r2SCAN+rVV10 run on AgAlBr₂Cl₂ (space group P1) finished: 4d-projected electron count per Ag site in the occupied bands = 9.9, normalized first moment of the occupied Ag 4d projected density of states about the VBM = -1.54 eV, 3p-projected electron count per Al site in the occupied bands = 1.5, 4p-projected electron count per Br site in the occupied bands = 5.4, normalized first moment of the occupied Br 4p projected density of states about the VBM = -1.88 eV, 3p-projected electron count per Cl site in the occupied bands = 5.5
DFT-r2SCAN run on Ag₂Au₂Ge (space group C2/m) finished: 4d-projected electron count per Ag site in the occupied bands = 9.8, Ag 4d-band center vs. EF (occupied states) = -4.82 eV, 5d-projected electron count per Au site in the occupied bands = 9.7, Au 5d-band center vs. EF (occupied states) = -4.76 eV, 4s-projected electron count per Ge site in the occupied bands = 1.8, Ge 4s-band center vs. EF (occupied states) = -8.30 eV
DFT-r2SCAN run on YbCu₄Al₈ (space group I4/mmm) finished: 5d-projected electron count per Yb site in the occupied bands = 2.5, Yb 5d-band center vs. EF (occupied states) = -3.49 eV, 4f-projected electron count per Yb site in the occupied bands = 13.7, Yb 4f-band center vs. EF (occupied states) = -0.52 eV, 3d-projected electron count per Cu site in the occupied bands = 9.7, Cu 3d-band center vs. EF (occupied states) = -4.32 eV
DFT-r2SCAN run on CsRh(SO₄)₂ (space group P3̄) finished: 2p-projected electron count per O site in the occupied bands = 4.9, normalized first moment of the occupied O 2p projected density of states about the VBM = -4.11 eV